{"compound": "beta-magnesium molybdate", "system": "neutral molybdenum vacancy defect", "method": "DFT (r2SCAN)", "M_tot(with vacancy) − M_tot(pristine) [μ_B]": 0.00}
{"compound": "SrPdGa3", "space_group": "Cmcm", "method": "DFT (r2SCAN)", "formation energy [eV atom⁻¹]": -0.66}
{"compound": "monoclinic UFeSr₂O₆", "space_group": "P2₁/c, #14", "system": "neutral oxygen vacancy defect", "method": "r2SCAN+U", "M_tot(with vacancy) − M_tot(pristine) [μ_B]": 4}
{"compound": "cubic AlCuPd₂", "space_group": "Fm3̄m, #225", "method": "DFT (r2SCAN)", "formation energy [eV atom⁻¹]": -0.63}